monoclinic Ba4PbBi3O12 (space group P2/m) was studied in DFT-r2SCAN, where its ΔHf equals -1.97 eV atom⁻¹.
K3Na2Se4I (space group R3m) was studied in HSE06, on r2SCAN+rVV10's cells, where its pressure coefficient of the HSE06 band gap equals -0.2 meV per GPa.